Simulation summary

Mg₁₈GeSe₆S₁₃ in R3
functional: r²SCAN+rVV10
mass density: 3.31 g/cm3
energy above the lowest-energy combination of other phases: 30 meV/atom
crystal binding energy relative to isolated atoms: 3.98 eV atom⁻¹

CsMg4P3 in P4/mmm
functional: r²SCAN+rVV10
compression modulus: 35 GPa